germanium-I, Cr substitutional, at the measured lattice, charge -1, spin 3/2, about C3v symmetry, nucleus: Ge with 4 Ge at 2.45 to 2.46 Å, 3.97 Å from the atom with the most spin, mean of 6 alike / r²SCAN on HSE06 geometries (remark: may be spin-contaminated; sensitive to the k-mesh; the isotropic part lacks core polarization) / isotropic ⁷³Ge hyperfine coupling a -2.38 MHz / axial ⁷³Ge hyperfine coupling b (A∥ = a + 2b) 0.22 MHz